Task: estimate the r²SCAN result for RuTi3CN (space group Amm2) (using the HfTi3CN cell parameters).
Answer: mean distance to the nearest neighbour 2.061 Å and mean distance from the Ru site to its 3 nearest neighbours 2.285 Å

Q: What does r²SCAN give for GaAl2N3 (space group P3m1) (-3% strain along the [0001] axis, no transverse cell relaxation)?
A: The mean distance to the nearest neighbour is 1.870 Å, the shortest distance from Ga to its first shell of neighbours is 1.914 Å and the longest distance from Ga to its first shell of neighbours is 1.926 Å.

Task: estimate the r²SCAN result for Cu2O (space group P43212).
Answer: mean distance to the nearest neighbour 1.855 Å, lattice constant a 3.709 Å and shortest distance from Cu to another atom 1.855 Å

Q: What does r²SCAN give for ordered LuW0.5Mo0.5 (space group P4mm) (using the Sc2WMo cell parameters)?
A: The mean distance to the nearest neighbour is 2.789 Å and the mean distance from the Lu site to its 13 nearest neighbours is 3.187 Å.

Task: estimate the r²SCAN+rVV10 result for Ge2Y2S5 (space group P-3m1) (on the lattice of Ge2Bi2S5).
Answer: mean distance to the nearest neighbour 2.677 Å and mean distance from the Y site to its 6 nearest neighbours 2.756 Å

Task: estimate the r²SCAN result for InAl2NAs2 (space group Imm2) (using the InAl2NP2 cell parameters).
Answer: mean distance to the nearest neighbour 2.083 Å and mean distance from the As site to its 4 nearest neighbours 2.428 Å

Task: estimate the HSE result for SrCuSeF (space group P4/nmm) (+2% strain along the [110] axis, no transverse cell relaxation).
Answer: mean distance to the nearest neighbour 2.518 Å, shortest distance from F to its first shell of neighbours 2.494 Å and longest distance from F to its first shell of neighbours 2.494 Å

Q: What does r²SCAN+D3(BJ) give for Cu2VS4 (space group P-42m) (+2.4% biaxial strain in the (001) plane, other dimensions held)?
A: The mean distance to the nearest neighbour is 2.204 Å, the shortest distance from V to its first shell of neighbours is 2.173 Å and the longest distance from V to its first shell of neighbours is 2.173 Å.

Task: estimate the r²SCAN result for C15b Laves phase MgCu4Sn (+2% biaxial strain in (001), no Poisson relaxation).
Answer: mean distance to the nearest neighbour 2.628 Å, shortest distance from Mg to its first shell of neighbours 2.911 Å and longest distance from Mg to its first shell of neighbours 3.067 Å

Q: What does r²SCAN give for Al2SSe2 (space group Imm2) (using the Ga2SSe2 cell parameters)?
A: The mean distance to the nearest neighbour is 2.279 Å and the mean distance from the Al site to its 4 nearest neighbours is 2.367 Å.

Task: estimate the r²SCAN result for Ti2C (space group P42/mnm) (using the Zr2C cell parameters).
Answer: mean distance to the nearest neighbour 2.266 Å and mean distance from the Ti site to its 3 nearest neighbours 2.310 Å

Q: What does r²SCAN give for Na2Ga2OSe3 (space group C2) (+1% uniaxial strain along [010], other dimensions held)?
A: The mean distance to the nearest neighbour is 2.204 Å, the shortest distance from Se to its first shell of neighbours is 2.399 Å and the longest distance from Se to its first shell of neighbours is 2.428 Å.

Task: estimate the r²SCAN result for 2H-ZnSe (strained +3.6% in shear between [11-20] and [1-100]).
Answer: mean distance to the nearest neighbour 2.444 Å, shortest distance from Se to its first shell of neighbours 2.444 Å and longest distance from Se to its first shell of neighbours 2.463 Å

Task: estimate the HSE result for Hg2Zn4S3Se3 (space group P3m1) (+2% strain along the [0001] axis, no transverse cell relaxation).
Answer: mean distance to the nearest neighbour 2.436 Å, shortest distance from Zn to its first shell of neighbours 2.359 Å and longest distance from Zn to its first shell of neighbours 2.493 Å

Q: What does r²SCAN give for ordered MgS0.5Se0.5 (space group P-4m2) (+1.5% biaxial strain in (100), no Poisson relaxation)?
A: The mean distance to the nearest neighbour is 2.512 Å, the shortest distance from S to its first shell of neighbours is 2.488 Å and the longest distance from S to its first shell of neighbours is 2.497 Å.

Task: estimate the r²SCAN result for Fr2NaGaCl5F (space group I4mm) (strained +1.8% in shear between [110] and [001]).
Answer: mean distance to the nearest neighbour 2.520 Å, shortest distance from Na to its first shell of neighbours 2.368 Å and longest distance from Na to its first shell of neighbours 2.368 Å